Simulation summary

## MnHf6P2 (space group P-62m)
PBEsol results
mass per unit volume: 12.52 g/cm3
mean nearest-neighbour (NN) spacing: 2.660 angstrom
lattice parameter along the a axis: 7.225 angstrom
length of lattice vector c: 3.484 angstrom
average distance between P and its 9 nearest neighbours: 2.775 angstrom

## Ni3Fe4Cu (space group Cmmm)
PBEsol results
mass per unit volume: 8.821 g/cm3
mean nearest-neighbour (NN) spacing: 2.465 angstrom
lattice parameter along the a axis: 6.965 angstrom
unit cell dimension b: 7.172 angstrom
length of lattice vector c: 3.490 angstrom
average distance between Cu and its 12 nearest neighbours: 2.494 angstrom

## PtCu3Au2La2 (space group Cm)
r2SCAN results
mass per unit volume: 11.15 g/cm3
mean nearest-neighbour (NN) spacing: 2.676 angstrom
lattice parameter along the a axis: 10.46 angstrom
unit cell dimension b: 4.467 angstrom
length of lattice vector c: 6.744 angstrom
∠(a, c) of the conventional cell: 91.84 °

## MoMn3V4 (space group Im-3m)
r2SCAN results
remark: doubtful
mass per unit volume: 7.071 g/cm3
mean nearest-neighbour (NN) spacing: 2.607 angstrom
lattice parameter along the a axis: 6.020 angstrom
average distance between Mo and its 8 nearest neighbours: 2.607 angstrom
average distance between Mn and its 8 nearest neighbours: 2.607 angstrom

## Nb2PdSe6 (space group C2/m)
r2SCAN+D3(BJ) results
mass per unit volume: 6.417 g/cm3
mean nearest-neighbour (NN) spacing: 2.526 angstrom
lattice parameter along the a axis: 12.53 angstrom
unit cell dimension b: 3.381 angstrom
length of lattice vector c: 10.44 angstrom
∠(a, c) of the conventional cell: 116.3 °

## AlTlCu2S4 (space group I-4)
r2SCAN results
mass per unit volume: 5.001 g/cm3
mean nearest-neighbour (NN) spacing: 2.319 angstrom
lattice parameter along the a axis: 5.449 angstrom
length of lattice vector c: 10.89 angstrom
average distance between Cu and its 4 nearest neighbours: 2.311 angstrom

## PtSnTe3S (space group P1)
rev-vdW-DF2 results
mass per unit volume: 7.473 g/cm3
mean nearest-neighbour (NN) spacing: 2.615 angstrom
lattice parameter along the a axis: 6.334 angstrom
unit cell dimension b: 7.913 angstrom
length of lattice vector c: 7.940 angstrom
average distance between Te and its 3 nearest neighbours: 2.832 angstrom

## Pt8ZnCd5Al2 (space group Amm2)
r2SCAN results
mass per unit volume: 14.51 g/cm3
mean nearest-neighbour (NN) spacing: 2.747 angstrom
lattice parameter along the a axis: 5.871 angstrom
unit cell dimension b: 5.872 angstrom
length of lattice vector c: 14.89 angstrom
average distance between Zn and its 12 nearest neighbours: 2.857 angstrom

## Ag12InAu3 (space group Im-3m)
r2SCAN results
mass per unit volume: 11.80 g/cm3
mean nearest-neighbour (NN) spacing: 2.906 angstrom
lattice parameter along the a axis: 8.257 angstrom
average distance between In and its 12 nearest neighbours: 2.934 angstrom
average distance between Au and its 12 nearest neighbours: 2.914 angstrom

## PbCd2Sn2SeTe4 (space group Cmmm)
r2SCAN results
mass per unit volume: 6.891 g/cm3
mean nearest-neighbour (NN) spacing: 2.954 angstrom
lattice parameter along the a axis: 6.282 angstrom
unit cell dimension b: 30.74 angstrom
length of lattice vector c: 6.282 angstrom
average distance between Pb and its 6 nearest neighbours: 3.183 angstrom

## ordered Si0.5Ge0.5BiTe3 (space group P31m)
r2SCAN+D3(BJ) results
mass per unit volume: 6.296 g/cm3
mean nearest-neighbour (NN) spacing: 2.634 angstrom
lattice parameter along the a axis: 7.323 angstrom
length of lattice vector c: 7.294 angstrom
average distance between Si and its 4 nearest neighbours: 2.474 angstrom
average distance between Ge and its 4 nearest neighbours: 2.539 angstrom

## Zr3S2Te4 (space group R3)
r2SCAN+D3(BJ) results
mass per unit volume: 5.468 g/cm3
mean nearest-neighbour (NN) spacing: 2.704 angstrom
lattice parameter along the a axis: 6.724 angstrom
length of lattice vector c: 19.73 angstrom
average distance between Te and its 3 nearest neighbours: 2.910 angstrom

## ordered Mg0.25Cd0.25Zn0.5Se0.75S0.25 (space group Cm)
PBEsol results
mass per unit volume: 4.660 g/cm3
mean nearest-neighbour (NN) spacing: 2.426 angstrom
lattice parameter along the a axis: 26.76 angstrom
unit cell dimension b: 4.071 angstrom
length of lattice vector c: 7.047 angstrom
∠(a, c) of the conventional cell: 95.04 °

## ordered Cd0.25Zn0.5Hg0.25Se0.75Te0.25 (space group Cm)
PBEsol results
mass per unit volume: 6.281 g/cm3
mean nearest-neighbour (NN) spacing: 2.529 angstrom
lattice parameter along the a axis: 8.376 angstrom
unit cell dimension b: 8.444 angstrom
length of lattice vector c: 6.043 angstrom
∠(a, c) of the conventional cell: 90.00 °

## Zn8InMg3Ca2 (space group P-4m2)
r2SCAN results
mass per unit volume: 4.967 g/cm3
mean nearest-neighbour (NN) spacing: 2.679 angstrom
lattice parameter along the a axis: 6.875 angstrom
length of lattice vector c: 5.595 angstrom
average distance between Mg and its 10 nearest neighbours: 2.837 angstrom
average distance between In and its 10 nearest neighbours: 2.940 angstrom

## La3Si2CO9F3 (space group Amm2)
r2SCAN results
mass per unit volume: 4.803 g/cm3
mean nearest-neighbour (NN) spacing: 1.773 angstrom
lattice parameter along the a axis: 5.514 angstrom
unit cell dimension b: 13.15 angstrom
length of lattice vector c: 6.541 angstrom
average distance between C and its 3 nearest neighbours: 1.296 angstrom

## NiCo2Fe9Mn3 (space group Cm)
PBEsol results
remark: doubtful
mass per unit volume: 9.212 g/cm3
mean nearest-neighbour (NN) spacing: 2.401 angstrom
lattice parameter along the a axis: 4.199 angstrom
unit cell dimension b: 7.272 angstrom
length of lattice vector c: 10.06 angstrom
∠(a, c) of the conventional cell: 98.00 °

## zirconium oxysulfide (space group P63mc)
r2SCAN+D3(BJ) results
mass per unit volume: 4.841 g/cm3
mean nearest-neighbour (NN) spacing: 2.281 angstrom
average distance between S and its 16 nearest neighbours: 3.119 angstrom
experiment: ZrOS (phase not stated): density 4.87 g/cm³

## V6Ti2C4As3P (space group Cm)
r2SCAN results
mass per unit volume: 6.136 g/cm3
mean nearest-neighbour (NN) spacing: 2.183 angstrom
lattice parameter along the a axis: 23.23 angstrom
unit cell dimension b: 3.123 angstrom
length of lattice vector c: 5.410 angstrom
∠(a, c) of the conventional cell: 103.5 °

## TaNbS4 (space group C2/m)
r2SCAN+D3(BJ) results
mass per unit volume: 5.796 g/cm3
mean nearest-neighbour (NN) spacing: 2.458 angstrom
lattice parameter along the a axis: 24.70 angstrom
unit cell dimension b: 3.323 angstrom
length of lattice vector c: 5.772 angstrom
∠(a, c) of the conventional cell: 103.5 °

## PtSnHfS6 (space group Cm)
r2SCAN+D3(BJ) results
mass per unit volume: 5.921 g/cm3
mean nearest-neighbour (NN) spacing: 2.456 angstrom
lattice parameter along the a axis: 13.38 angstrom
unit cell dimension b: 3.603 angstrom
length of lattice vector c: 8.249 angstrom
∠(a, c) of the conventional cell: 105.0 °

## Zn2Cd3MgTe3Se3 (space group Cm)
HSE06 results
mass per unit volume: 5.195 g/cm3
mean nearest-neighbour (NN) spacing: 2.595 angstrom
lattice parameter along the a axis: 16.25 angstrom
unit cell dimension b: 4.366 angstrom
length of lattice vector c: 10.40 angstrom
∠(a, c) of the conventional cell: 105.6 °

## Zn2Ba4PNAs2 (space group Pm)
PBEsol results
mass per unit volume: 5.229 g/cm3
mean nearest-neighbour (NN) spacing: 2.482 angstrom
lattice parameter along the a axis: 7.238 angstrom
unit cell dimension b: 4.254 angstrom
length of lattice vector c: 9.408 angstrom
∠(a, c) of the conventional cell: 106.4 °

## BiSr4SbO (space group Cmcm)
r2SCAN results
mass per unit volume: 5.288 g/cm3
mean nearest-neighbour (NN) spacing: 2.879 angstrom
lattice parameter along the a axis: 7.080 angstrom
unit cell dimension b: 17.47 angstrom
length of lattice vector c: 7.082 angstrom
average distance between Bi and its 9 nearest neighbours: 3.523 angstrom